{"compound": "product adduct in the gas-phase ligand-exchange reaction of WHBr₄ with AlH₃ to give WH₂Br₃ and AlH₂Br", "system": "2S+1 = 2", "method": "ωB97X-V", "r_W–Al (extra reactant–reactant bond) [Å]": 2.89, "MBO of the extra W–Al bond between the two reactants": 0.33, "r_W–H (extra reactant–reactant bond) [Å]": 1.77, "MBO of the extra W–H bond between the two reactants": 0.57, "r_Br–Al (extra reactant–reactant bond) [Å]": 2.41, "MBO of the extra Br–Al bond between the two reactants": 0.72}